Formula, Symmetry, Functional, Ta orbital moment for magnetization along the c axis [μ_B], Ta orbital moment for magnetization along the b axis [μ_B], Co orbital moment for magnetization along the b axis [μ_B]
TaCoAs, No. 62, r2SCAN+SOC, -0.026, -0.026, 0.062